According to WC, Lu2TaNbO8 [P2, no. 3] (remark: doubtful: it includes the strain energy of another functional's geometry) has a ΔHf of -3.2 eV atom⁻¹.
According to r2SCAN+D3(BJ), a nanosheet of WHfSe4 [Cm, no. 8] (1-layer slab) has a ΔHf of -0.8 eV atom⁻¹.
At the PBEsol level, a neutral Ta vacancy (3-fold site) in TaMoN2 [P3] (36-atom cell) shows a density of electronic states g(E) within roughly 0.4 eV on either side of the Fermi level of 0.412 states/eV per atom.
At the PBE level, P_C in MgC2 [I4/mmm, no. 139] (1 in every 16 substituted) shows a theoretical largest Eg near the Fermi energy of 0.993 eV and a theoretical E_gap (HOMO-LUMO) of 0.000 eV.
According to AM05, Tl2ZnI3Cl [P21, no. 4] (remark: doubtful) has a CBM effective mass of 0.47 m0.
At the PBE level, Zn_Al (site 1 of 2) in ScGaAl2N4 [P3m1, no. 156] (1 in every 8 substituted) shows a cell spin magnetic moment of 1 Bohr magnetons and a maximum atom-resolved spin moment of 0.128 Bohr magnetons.
According to LDA, a nanosheet of NiTiCl6 [R3, no. 146] (1-layer slab) (remark: doubtful: it includes the strain energy of another functional's geometry) has a ΔHf of -1.3 eV atom⁻¹.
According to PBEsol, NdRh2Si2(100) [I4/mmm, no. 139] (thickness t = 4.0 Å) has a density of electronic states g(E) within roughly 0.2 eV on either side of the Fermi level of 0.754 states/eV per atom.
At the PBE level, neutral V_W in Li2TiWO6 [R3, no. 146] (40 atoms per supercell, pure elements as reference) shows an E_form of 12.3 eV.
According to PET-OMAD-S (machine-learned potential), GaAl4P3As2(11-20) [R3m, no. 160] (thickness t = 7.9 Å) has a surface energy σ of 0.9 J m-2.
According to LDA, h-TiAl2(010) (thickness t = 12.1 Å) has a workfunction of 4.2 eV.
According to PBE, Sb_Te in NaAuTe [P63/mmc, no. 194] (1 in every 8 substituted) (remark: doubtful: it includes the strain energy of another functional's geometry) has an energy of substitution of 0.8 eV.
At the optB88-vdW level, a sheet of Hf3ZrSe8 [P2/m] (1 layer) (remark: doubtful: it includes the strain energy of another functional's geometry) shows a ΔHf of -1.4 eV atom⁻¹.
According to PET-OMat-S (machine-learned potential), V2AsP [Amm2] has an enthalpy of mixing ΔH_mix from the P63/mmc end members VP and VAs of 6.962 meV/atom.
At the rSCAN level, Ca8BiSb3O2 [Amm2] shows a CBM effective mass of 0.24 m0.
According to PBEsol, neutral V_N (site 2 of 2) in β-Ge3N4 [P63/m, no. 176] (N-rich limit, 28-atom supercell) (remark: doubtful) has an E_form of 2.8 eV.
At the revPBE level, B2 HfRu(110) (thickness t = 6.8 Å) shows a density of electronic states g(E) within roughly 0.2 eV on either side of the Fermi level of 0.630 states/eV per atom.
According to PBEsol, neutral Bi_Hf in HfPdBi [I4mm, no. 107] (27-atom simulation cell) has a density of electronic states g(E) within roughly 0.4 eV on either side of the Fermi level of 0.563 states/eV per atom.
At the PBEsol level, neutral Ni_Ge in ordered Ni3Ge0.5Si0.5 [P4/mmm, no. 123] (32-atom simulation cell) shows a cell spin magnetic moment of 3.486 Bohr magnetons and a maximum atom-resolved spin moment of 0.665 Bohr magnetons.
At the LDA level, HT-clinoenstatite MgSiO3(001) (thickness t = 7.4 Å) shows an electron affinity of 3.2 eV.
At the PBE0@PBE level, a nanosheet of ordered InTe0.75S0.25 shows a theoretical bandgap of 2.5 eV.
According to rev-vdW-DF2, neutral V_Ge in a sheet of GeSb2Se4 (28-atom simulation cell) has a theoretical E_gap (HOMO-LUMO) of 0.000 eV.
At the PBE0@PBE level, Ga2AlN3(11-20) [P3m1, no. 156] (thickness t = 9.5 Å) shows an ionization potential of 7.0 eV.
According to PBE, neutral V_Al (site 1 of 5) in CuAl7 [P2/m, no. 10] (Cu-rich limit, 32-atom supercell) (remark: doubtful: it includes the strain energy of another functional's geometry) has an E_form of 0.5 eV.
At the r2SCAN level, ordered GaAs0.4Sb0.6(100) [Imm2, no. 44] (thickness t = 4.2 Å) shows an average nearest-neighbor distance ⟨dNN⟩ of 2.485 angstrom, a vertical distance between the film's topmost and bottommost nuclei of 2.966 angstrom and a smallest interatomic separation of 2.395 angstrom.
According to rev-vdW-DF2, a sheet of PbSnSe2Te [R3m] (1 layer) has an average nearest-neighbor distance ⟨dNN⟩ of 2.843 angstrom, a geometric thickness (center to center of the outermost atoms) of 7.602 angstrom and a cell parameter a of 4.079 angstrom.
According to RPBE, the (110) surface of zinc-blende InSb [F-43m] (6.8 Å film) has an ionization potential of 4.3 eV. In experiments on the (110) surface of InSb (F-43m), the ionisation energy is 4.77 eV (single crystal, (110) face, photoelectric threshold).
According to PBE, ordered Si0.5Sn0.25Ge0.25(110) [P4/mmm, no. 123] (thickness t = 5.4 Å) has an average nearest-neighbor distance ⟨dNN⟩ of 2.593 angstrom, a vertical distance between the film's topmost and bottommost nuclei of 3.928 angstrom and a smallest interatomic separation of 2.476 angstrom.
According to r2SCAN, Au3In [Pmmn] (remark: doubtful: it includes the strain energy of another functional's geometry) has a ΔHf of -0.1 eV atom⁻¹.
At the PBEsol level, a nanosheet of Sn2GeTe5Se shows a density of electronic states g(E) within roughly 0.4 eV on either side of the Fermi level of 0.500 states/eV per atom and a ΔE_mix vs. isostructural 2D Sn2GeSe6 and 2D Sn2GeTe6 of 15.76 meV/atom.
At the r2SCAN level, PtPdSi2 [P21/m, no. 11] (at a (010) biaxial strain of -3%, indices referred to the ordered structure's axes) shows a density of electronic states g(E) within roughly 0.4 eV on either side of the Fermi level of 0.209 states/eV per atom.
At the PET-MAD-S 1.6+D3(BJ) (machine-learned potential) level, Mo3Se2S4 [P1] shows an average volume per atom of 19 A^3/atom.